mBJ gives Mg<sub>2</sub>Hg<sub>3</sub>ZnS<sub>6</sub> (P3m1, trigonal) (at 1 GPa) a hole mass (harmonic mean over directions) of 0.585 m_e.
LAK gives C<sub>2</sub>H<sub>4</sub>N<sub>2</sub>O<sub>2</sub> (P2<sub>1</sub>/c, monoclinic) (at 6 GPa) a hole mass (harmonic mean over directions) of 2.408 m_e.
DFT (r2SCAN) gives CdScSbS (R3m, rhombohedral) (remark: doubtful) a hole mass (harmonic mean over directions) of 1.228 m_e.
TASK predicts that Rb2ScSbSe4 (P2/m) (remark: doubtful) has a hole mass (harmonic mean over directions) of 0.640 m_e.